monoclinic O2Zr, Sc at the Zr position neighboring N at the O position, charge +1, spin 1/2, on the O site with 3 Zr at a mean 2.09 Å, about C1 symmetry, nucleus: Zr with 7 O at 2.04 to 2.29 Å, 3.11 Å from the atom with the most spin by DFT-HSE06 (remark: the isotropic part is numerically unsure by about 3 MHz; the isotropic part lacks core polarization) => isotropic ⁹¹Zr HFCC -18.2 MHz